β-gallium oxide (No. 12), substitutional aluminum impurity at the gallium site (AlGa), on the 4i site with 4 O neighbours at a mean 1.85 Å by DFT-r2SCAN => net atomic charge of Al from Bader analysis, defect charge state 0 2.57 e
first intermediate in the aqueous cleavage of the Si-Si bond of Si(OSiH3)(SiH3)(OH)-SiH3 (a cluster model of silicon with oxygen) by HF2⁻, 3 further explicit waters, etchant at 1 mol/L, associative path; at this point: adduct by ωB97M-V/SMD//B3LYP-D4 => WBI of the Si–Si bond to the leaving group 0.92, intrinsic atomic orbital (IAO) charge on the Si center 1.10 e, IAO atomic charge on the departing Si atom 0.33 e, Wiberg bond index (WBI) for the new Si-F bond 0.29
Ni at the grain boundary of a Σ7 (321)[-111] symmetric tilt bicrystal of bcc W, substituting for W, 5.32 solute atoms per nm² by DFT-r2SCAN (remark: the solute changed the boundary's structure) => nearest-neighbor Ni-W distance (shortest) 2.37 angstrom, minimum Ni-Ni distance 2.74 angstrom, q_Bader(Ni solute) -0.60 e, dilation normal to the GB plane relative to the clean GB -0.38 angstrom
pristine Ru(0001), C atom (in C14H17Ru; bonded to H, 2 C and Ru, and to 2 Ru of the surface) of the adsorbed product of the step Ru(EtCp)2 → C14H17Ru* + H* (Ru(EtCp)2 dissociates at a C-H bond of an ethyl's CH3), coverage 0.99 per nm² by RPBE ΔSCF on r2SCAN+rVV10 geometries (remark: its lab check passed, but had no case like this; the product may have lower forms) => EB(C 1s) (EF = 0, calibrated to one experimental line) 285.41 eV
stack of SiO2 on Si0.5Ge0.5(001) strained to Si, interface 2 by DFT-r2SCAN (remark: one small model of the interface; the alloy is an ordered stand-in; the same calculation in HSE06 missed its lab check) => valence band offset, E_VBM(Si0.5Ge0.5) − E_VBM(a-SiO2) 4.04 eV, conduction band offset, EC(a-SiO2) − EC(Si0.5Ge0.5) 1.90 eV
the reaction CH3CH* → CH3* + CH* on Mo(111) by harmonic transition-state theory on RPBE//rev-vdW-DF2 => log10 of the rate constant of the forward reaction in s⁻¹ at 200 °C 3.1, log10 of the rate constant of the forward reaction in s⁻¹ at 300 °C 4.7, log10 of the rate constant of the forward reaction in s⁻¹ at 400 °C 5.9, log₁₀(k_−1/s⁻¹), reverse step, per site with θ = 1 for each reacting adsorbate, T = 300 °C 1.4
diamond cubic silicon, substitutional manganese dopant (MnSi), charge -1, spin 2, about Cs symmetry by DD-PBE0 on HSE06 geometries (remark: may be spin-contaminated) => integrated spin density summed over all Mn sites 4.01 electrons, integrated spin density summed over all Si sites -0.01 electrons
a rearranged form of bare monoclinic HfO2(001), after replacing 5.7 O per nm² by 2 Cl each, 1.05 nm² cell by r2SCAN+rVV10 (remark: a rebuilt layer, which a real surface needn't reach) => mean Bader charge before the modification, lifted surface Hf bonded to 4 Cl of the added atoms 2.64 e, Bader charge after modification (mean), lifted surface Hf bonded to 4 added Cl 2.52 e, mean d(Hf–O) of intact back bonds before modification (lifted surface Hf bearing 4 added Cl) 1.977 angstrom, average post-modification Hf–O bond distance over the unbroken backbonds of lifted surface Hf coordinated to 4 added Cl 1.929 angstrom